Simulation summary

Q: What does transition-state theory on HSE06-D3(BJ)//r²SCAN+rVV10 give for MoO2Cl2 adsorbed on a full inhibitor layer of (dimethylamino)dimethyl(octyl)silane (bound by SiMe2(nOct)(NMe2) + H* → SiC10H23* + C2H7N; 2.8 per nm²), less one molecule per cell, on amorphous SiO$_{2}$ surface bearing 4.1 OH groups per nm² (supercell area 1.45 nm², p$_{gas}$ = 10 Pa) (remark: not checked against measurements; one patch of a glass that a learned potential made; the reference layer relaxed to a lower form; the slab has a lower form; with estimated vibrations)?
A: The log10(θ) at adsorption-desorption equilibrium for the intact molecule, 400 °C, reactions ignored is -8.4.

Task: estimate the transition-state theory on optB88-vdW//r²SCAN+rVV10 result for trihydrido(trimethylamine)aluminium adsorbed on a full inhibitor layer of butanethiol (bound by BuSH → C4H9S* + ½ H2; 6.1 per nm²), less one molecule per cell, on Cu(111) (clean surface) (supercell area 1.48 nm², p$_{gas}$ = 10 Pa) (remark: not checked against measurements; it binds more strongly between the inhibitors; rates may be too high at low temperature; with estimated vibrations).
Answer: log10(θ) at adsorption-desorption equilibrium for the intact molecule, 250 °C, reactions ignored -7.7

Q: What does transition-state theory on optB88-vdW//r²SCAN+rVV10 give for H2 adsorbed on TiN(111), with a full layer of O in the places of the next N, and H on one O in three, carrying the product of O-H* + MoO2Br2 → O-MoO2Br* + HBr (0.93 nm² cell, gas at 10 Pa) (remark: not checked against measurements; the reference surface relaxed to a lower form)?
A: The log10(θ) at adsorption-desorption equilibrium for the intact molecule, 250 °C, reactions ignored is -6.7.

Task: estimate the transition-state theory on r²SCAN+rVV10 result for MoCl5 adsorbed on a full inhibitor layer of 1,2-ethanedithiol (bound by ethanedithiol → C2H5S2* + ½ H2; 3.4 per nm²) on W(110) (clean surface) (supercell area 1.48 nm², p$_{gas}$ = 10 Pa) (remark: not checked against measurements; the adsorbed precursor is ionized, so this holds only at about one per cell; with estimated vibrations).
Answer: log10(θ) at adsorption-desorption equilibrium for the intact molecule, 400 °C, reactions ignored 0.0

Task: estimate the transition-state theory on HSE06-D3(BJ)//r²SCAN+rVV10 result for MoCl5 adsorbed on a full inhibitor layer of (dimethylamino)trimethylsilane (bound by SiMe3(NMe2) + H* → SiC3H9* + C2H7N; 3.1 per nm²), less one molecule per cell, on HfO$_{2}$($\bar{1}$11) (monoclinic, hydroxylated, terminal OH 2.3/nm², bridging OH 2.3/nm²) (supercell area 1.31 nm², p$_{gas}$ = 10 Pa) (remark: not checked against measurements; the reference layer relaxed to a lower form; with estimated vibrations).
Answer: log10(θ) at adsorption-desorption equilibrium for the intact molecule, 400 °C, reactions ignored -3.2